compound	method	remark	result
a-Si–Al–B–Sr–O–N (24.8 at.% Si, 6.4 at.% Al, 6 at.% B, 5.6 at.% Sr, 24 at.% O and 33.2 at.% N)	r2SCAN+rVV10	a learned potential made the glass	vibrational specific heat (harmonic, T = 100 K) 0.209 J g⁻¹ K⁻¹; vibrational specific heat (harmonic, T = 150 K) 0.342 J g⁻¹ K⁻¹; vibrational specific heat (harmonic, T = 200 K) 0.461 J g⁻¹ K⁻¹; vibrational specific heat (harmonic, T = 250 K) 0.563 J g⁻¹ K⁻¹; vibrational specific heat (harmonic, T = 300 K) 0.649 J g⁻¹ K⁻¹; vibrational specific heat (harmonic, T = 400 K) 0.777 J g⁻¹ K⁻¹
a-In–Hf–Sn–W–O (16.6 at.% In, 9.5 at.% Hf, 6.7 at.% Sn, 2.5 at.% W and 64.7 at.% O)	r2SCAN+rVV10	a learned potential made the glass	vibrational specific heat (harmonic, T = 100 K) 0.145 J g⁻¹ K⁻¹; vibrational specific heat (harmonic, T = 150 K) 0.211 J g⁻¹ K⁻¹; vibrational specific heat (harmonic, T = 200 K) 0.261 J g⁻¹ K⁻¹; vibrational specific heat (harmonic, T = 250 K) 0.299 J g⁻¹ K⁻¹; vibrational specific heat (harmonic, T = 300 K) 0.326 J g⁻¹ K⁻¹; vibrational specific heat (harmonic, T = 400 K) 0.361 J g⁻¹ K⁻¹
amorphous In67Mg19W14 oxide	r2SCAN+rVV10	a learned potential made the glass	vibrational specific heat (harmonic, T = 500 K) 0.441 J g⁻¹ K⁻¹; vibrational specific heat (harmonic, T = 600 K) 0.454 J g⁻¹ K⁻¹
a-Al–Mg–O (29.8 at.% Al, 12.8 at.% Mg and 57.4 at.% O)	r2SCAN+rVV10	a learned potential made the glass	vibrational specific heat (harmonic, T = 100 K) 0.243 J g⁻¹ K⁻¹; vibrational specific heat (harmonic, T = 150 K) 0.427 J g⁻¹ K⁻¹; vibrational specific heat (harmonic, T = 200 K) 0.586 J g⁻¹ K⁻¹; vibrational specific heat (harmonic, T = 250 K) 0.715 J g⁻¹ K⁻¹; vibrational specific heat (harmonic, T = 300 K) 0.815 J g⁻¹ K⁻¹; vibrational specific heat (harmonic, T = 400 K) 0.952 J g⁻¹ K⁻¹
a-Zn–Ge–Ga–O (19.9 at.% Zn, 12.4 at.% Ge, 9.1 at.% Ga and 58.5 at.% O)	r2SCAN+rVV10	a learned potential made the glass	vibrational specific heat (harmonic, T = 500 K) 0.585 J g⁻¹ K⁻¹; vibrational specific heat (harmonic, T = 600 K) 0.606 J g⁻¹ K⁻¹
a-Sn–Zn–Ge–O (23.3 at.% Sn, 9.1 at.% Zn, 4 at.% Ge and 63.6 at.% O)	r2SCAN+rVV10	a learned potential made the glass	vibrational specific heat (harmonic, T = 500 K) 0.477 J g⁻¹ K⁻¹; vibrational specific heat (harmonic, T = 600 K) 0.493 J g⁻¹ K⁻¹
a-Hf–Si–Ba–Ti–O (17.5 at.% Hf, 8.4 at.% Si, 5.3 at.% Ba, 3.9 at.% Ti and 64.9 at.% O)	r2SCAN+rVV10	a learned potential made the glass	vibrational specific heat (harmonic, T = 500 K) 0.408 J g⁻¹ K⁻¹; vibrational specific heat (harmonic, T = 600 K) 0.424 J g⁻¹ K⁻¹
amorphous FeZrC alloy (atomic ratio Fe:Zr:C = 74:17:9)	r2SCAN meta-GGA	a learned potential made the glass	vibrational specific heat (harmonic, T = 500 K) 0.414 J g⁻¹ K⁻¹; vibrational specific heat (harmonic, T = 600 K) 0.419 J g⁻¹ K⁻¹
amorphous TiTaCu alloy (atomic ratio Ti:Ta:Cu = 55:30:15)	r2SCAN meta-GGA	a learned potential made the glass; some cells are partly ordered	vibrational specific heat (harmonic, T = 500 K) 0.271 J g⁻¹ K⁻¹; vibrational specific heat (harmonic, T = 600 K) 0.273 J g⁻¹ K⁻¹
a-Li–O–Ge (20 at.% Li, 56.7 at.% O and 23.3 at.% Ge)	r2SCAN+rVV10	a learned potential made the glass	vibrational specific heat (harmonic, T = 100 K) 0.254 J g⁻¹ K⁻¹; vibrational specific heat (harmonic, T = 150 K) 0.392 J g⁻¹ K⁻¹; vibrational specific heat (harmonic, T = 200 K) 0.501 J g⁻¹ K⁻¹; vibrational specific heat (harmonic, T = 250 K) 0.586 J g⁻¹ K⁻¹; vibrational specific heat (harmonic, T = 300 K) 0.650 J g⁻¹ K⁻¹; vibrational specific heat (harmonic, T = 400 K) 0.737 J g⁻¹ K⁻¹
a-Si–Zn–Al–O (25.6 at.% Si, 8.8 at.% Zn, 2.2 at.% Al and 63.4 at.% O)	r2SCAN+rVV10	a learned potential made the glass	vibrational specific heat (harmonic, T = 500 K) 0.846 J g⁻¹ K⁻¹; vibrational specific heat (harmonic, T = 600 K) 0.896 J g⁻¹ K⁻¹
amorphous CoTaB alloy (atomic ratio Co:Ta:B = 72:16:12)	r2SCAN meta-GGA	a learned potential made the glass	vibrational specific heat (harmonic, T = 100 K) 0.177 J g⁻¹ K⁻¹; vibrational specific heat (harmonic, T = 150 K) 0.238 J g⁻¹ K⁻¹; vibrational specific heat (harmonic, T = 200 K) 0.272 J g⁻¹ K⁻¹; vibrational specific heat (harmonic, T = 250 K) 0.292 J g⁻¹ K⁻¹; vibrational specific heat (harmonic, T = 300 K) 0.305 J g⁻¹ K⁻¹; vibrational specific heat (harmonic, T = 400 K) 0.320 J g⁻¹ K⁻¹
a-SiB0.5C3.562N1.188 (mass density 2.788 g cm⁻³)	r2SCAN+rVV10	a learned potential made the glass; the alloy has partly unmixed	vibrational specific heat (harmonic, T = 100 K) 0.138 J g⁻¹ K⁻¹; vibrational specific heat (harmonic, T = 150 K) 0.290 J g⁻¹ K⁻¹; vibrational specific heat (harmonic, T = 200 K) 0.449 J g⁻¹ K⁻¹; vibrational specific heat (harmonic, T = 250 K) 0.601 J g⁻¹ K⁻¹; vibrational specific heat (harmonic, T = 300 K) 0.740 J g⁻¹ K⁻¹; vibrational specific heat (harmonic, T = 400 K) 0.968 J g⁻¹ K⁻¹
amorphous NiAuB alloy (atomic ratio Ni:Au:B = 61:22:17)	r2SCAN meta-GGA	a learned potential made the glass; the alloy has partly unmixed	vibrational specific heat (harmonic, T = 100 K) 0.167 J g⁻¹ K⁻¹; vibrational specific heat (harmonic, T = 150 K) 0.216 J g⁻¹ K⁻¹; vibrational specific heat (harmonic, T = 200 K) 0.244 J g⁻¹ K⁻¹; vibrational specific heat (harmonic, T = 250 K) 0.262 J g⁻¹ K⁻¹; vibrational specific heat (harmonic, T = 300 K) 0.273 J g⁻¹ K⁻¹; vibrational specific heat (harmonic, T = 400 K) 0.287 J g⁻¹ K⁻¹
a-In–Hf–Zr–O (24.3 at.% In, 9 at.% Hf, 4.1 at.% Zr and 62.6 at.% O)	r2SCAN+rVV10	a learned potential made the glass	vibrational specific heat (harmonic, T = 100 K) 0.151 J g⁻¹ K⁻¹; vibrational specific heat (harmonic, T = 150 K) 0.220 J g⁻¹ K⁻¹; vibrational specific heat (harmonic, T = 200 K) 0.273 J g⁻¹ K⁻¹; vibrational specific heat (harmonic, T = 250 K) 0.311 J g⁻¹ K⁻¹; vibrational specific heat (harmonic, T = 300 K) 0.339 J g⁻¹ K⁻¹; vibrational specific heat (harmonic, T = 400 K) 0.373 J g⁻¹ K⁻¹
amorphous Ta59Y35Ti6 oxide	r2SCAN+rVV10	a learned potential made the glass	vibrational specific heat (harmonic, T = 100 K) 0.143 J g⁻¹ K⁻¹; vibrational specific heat (harmonic, T = 150 K) 0.212 J g⁻¹ K⁻¹; vibrational specific heat (harmonic, T = 200 K) 0.265 J g⁻¹ K⁻¹; vibrational specific heat (harmonic, T = 250 K) 0.305 J g⁻¹ K⁻¹; vibrational specific heat (harmonic, T = 300 K) 0.335 J g⁻¹ K⁻¹; vibrational specific heat (harmonic, T = 400 K) 0.373 J g⁻¹ K⁻¹
amorphous Zn73Al27 oxide	r2SCAN+rVV10	a learned potential made the glass	vibrational specific heat (harmonic, T = 500 K) 0.647 J g⁻¹ K⁻¹; vibrational specific heat (harmonic, T = 600 K) 0.669 J g⁻¹ K⁻¹
a-Hf–Lu–Al–O (19.8 at.% Hf, 12.3 at.% Lu, 4 at.% Al and 64 at.% O)	r2SCAN+rVV10	a learned potential made the glass	vibrational specific heat (harmonic, T = 500 K) 0.328 J g⁻¹ K⁻¹; vibrational specific heat (harmonic, T = 600 K) 0.339 J g⁻¹ K⁻¹
amorphous TiAlNb alloy (atomic ratio Ti:Al:Nb = 55:27:18)	r2SCAN meta-GGA	a learned potential made the glass; some cells are partly ordered	vibrational specific heat (harmonic, T = 100 K) 0.263 J g⁻¹ K⁻¹; vibrational specific heat (harmonic, T = 150 K) 0.358 J g⁻¹ K⁻¹; vibrational specific heat (harmonic, T = 200 K) 0.408 J g⁻¹ K⁻¹; vibrational specific heat (harmonic, T = 250 K) 0.436 J g⁻¹ K⁻¹; vibrational specific heat (harmonic, T = 300 K) 0.453 J g⁻¹ K⁻¹; vibrational specific heat (harmonic, T = 400 K) 0.470 J g⁻¹ K⁻¹
a-Zn–Al–In–O (29.4 at.% Zn, 14.2 at.% Al, 2.3 at.% In and 54.1 at.% O)	r2SCAN+rVV10	a learned potential made the glass	vibrational specific heat (harmonic, T = 500 K) 0.645 J g⁻¹ K⁻¹; vibrational specific heat (harmonic, T = 600 K) 0.667 J g⁻¹ K⁻¹
a-InGeTe (atomic ratio In:Ge:Te = 13:47:40)	r2SCAN+rVV10	a learned potential made the glass	vibrational specific heat (harmonic, T = 500 K) 0.246 J g⁻¹ K⁻¹; vibrational specific heat (harmonic, T = 600 K) 0.247 J g⁻¹ K⁻¹
a-Si–Al–Ca–O–N (27.4 at.% Si, 10.5 at.% Al, 2.4 at.% Ca, 32.8 at.% O and 26.8 at.% N)	r2SCAN+rVV10	a learned potential made the glass	vibrational specific heat (harmonic, T = 100 K) 0.212 J g⁻¹ K⁻¹; vibrational specific heat (harmonic, T = 150 K) 0.368 J g⁻¹ K⁻¹; vibrational specific heat (harmonic, T = 200 K) 0.506 J g⁻¹ K⁻¹; vibrational specific heat (harmonic, T = 250 K) 0.624 J g⁻¹ K⁻¹; vibrational specific heat (harmonic, T = 300 K) 0.722 J g⁻¹ K⁻¹; vibrational specific heat (harmonic, T = 400 K) 0.868 J g⁻¹ K⁻¹
a-Ta–Ti–O (23.5 at.% Ta, 5.9 at.% Ti and 70.6 at.% O)	r2SCAN+rVV10	a learned potential made the glass	vibrational specific heat (harmonic, T = 500 K) 0.386 J g⁻¹ K⁻¹; vibrational specific heat (harmonic, T = 600 K) 0.400 J g⁻¹ K⁻¹
amorphous Fe39B25Co21Y15	r2SCAN meta-GGA	a learned potential made the glass	vibrational specific heat (harmonic, T = 500 K) 0.462 J g⁻¹ K⁻¹; vibrational specific heat (harmonic, T = 600 K) 0.471 J g⁻¹ K⁻¹
a-Zn–Al–Ge–In–O (22.5 at.% Zn, 10.8 at.% Al, 6.5 at.% Ge, 3.5 at.% In and 56.8 at.% O)	r2SCAN+rVV10	a learned potential made the glass	vibrational specific heat (harmonic, T = 100 K) 0.227 J g⁻¹ K⁻¹; vibrational specific heat (harmonic, T = 150 K) 0.331 J g⁻¹ K⁻¹; vibrational specific heat (harmonic, T = 200 K) 0.413 J g⁻¹ K⁻¹; vibrational specific heat (harmonic, T = 250 K) 0.475 J g⁻¹ K⁻¹; vibrational specific heat (harmonic, T = 300 K) 0.523 J g⁻¹ K⁻¹; vibrational specific heat (harmonic, T = 400 K) 0.586 J g⁻¹ K⁻¹
a-Zn–Ga–O (34.7 at.% Zn, 12.2 at.% Ga and 53.1 at.% O)	r2SCAN+rVV10	a learned potential made the glass	vibrational specific heat (harmonic, T = 500 K) 0.570 J g⁻¹ K⁻¹; vibrational specific heat (harmonic, T = 600 K) 0.587 J g⁻¹ K⁻¹
a-Si–Ti–Te–O (11.7 at.% Si, 2.3 at.% Ti, 19.3 at.% Te and 66.7 at.% O)	r2SCAN+rVV10	a learned potential made the glass	vibrational specific heat (harmonic, T = 100 K) 0.199 J g⁻¹ K⁻¹; vibrational specific heat (harmonic, T = 150 K) 0.286 J g⁻¹ K⁻¹; vibrational specific heat (harmonic, T = 200 K) 0.353 J g⁻¹ K⁻¹; vibrational specific heat (harmonic, T = 250 K) 0.405 J g⁻¹ K⁻¹; vibrational specific heat (harmonic, T = 300 K) 0.446 J g⁻¹ K⁻¹; vibrational specific heat (harmonic, T = 400 K) 0.504 J g⁻¹ K⁻¹
amorphous Ta59Al18Zr18Si5 oxide	r2SCAN+rVV10	a learned potential made the glass	vibrational specific heat (harmonic, T = 100 K) 0.142 J g⁻¹ K⁻¹; vibrational specific heat (harmonic, T = 150 K) 0.214 J g⁻¹ K⁻¹; vibrational specific heat (harmonic, T = 200 K) 0.271 J g⁻¹ K⁻¹; vibrational specific heat (harmonic, T = 250 K) 0.315 J g⁻¹ K⁻¹; vibrational specific heat (harmonic, T = 300 K) 0.349 J g⁻¹ K⁻¹; vibrational specific heat (harmonic, T = 400 K) 0.394 J g⁻¹ K⁻¹
a-Al–Ge–Sr–O (20.2 at.% Al, 13.7 at.% Ge, 4.2 at.% Sr and 61.9 at.% O)	r2SCAN+rVV10	a learned potential made the glass	vibrational specific heat (harmonic, T = 500 K) 0.731 J g⁻¹ K⁻¹; vibrational specific heat (harmonic, T = 600 K) 0.765 J g⁻¹ K⁻¹
amorphous Ge36S50Se14	r2SCAN+rVV10	a learned potential made the glass	vibrational specific heat (harmonic, T = 500 K) 0.450 J g⁻¹ K⁻¹; vibrational specific heat (harmonic, T = 600 K) 0.455 J g⁻¹ K⁻¹
a-SiN:H (46 at.% Si, 46 at.% N and 8 at.% H, mass density 2.984 g cm⁻³)	r2SCAN+rVV10	a learned potential made the glass	vibrational specific heat (harmonic, T = 100 K) 0.172 J g⁻¹ K⁻¹; vibrational specific heat (harmonic, T = 150 K) 0.328 J g⁻¹ K⁻¹; vibrational specific heat (harmonic, T = 200 K) 0.474 J g⁻¹ K⁻¹; vibrational specific heat (harmonic, T = 250 K) 0.602 J g⁻¹ K⁻¹; vibrational specific heat (harmonic, T = 300 K) 0.710 J g⁻¹ K⁻¹; vibrational specific heat (harmonic, T = 400 K) 0.872 J g⁻¹ K⁻¹
amorphous Hf59Al18Zr18Ti5 oxide	r2SCAN+rVV10	a learned potential made the glass	vibrational specific heat (harmonic, T = 100 K) 0.132 J g⁻¹ K⁻¹; vibrational specific heat (harmonic, T = 150 K) 0.202 J g⁻¹ K⁻¹; vibrational specific heat (harmonic, T = 200 K) 0.260 J g⁻¹ K⁻¹; vibrational specific heat (harmonic, T = 250 K) 0.304 J g⁻¹ K⁻¹; vibrational specific heat (harmonic, T = 300 K) 0.336 J g⁻¹ K⁻¹; vibrational specific heat (harmonic, T = 400 K) 0.378 J g⁻¹ K⁻¹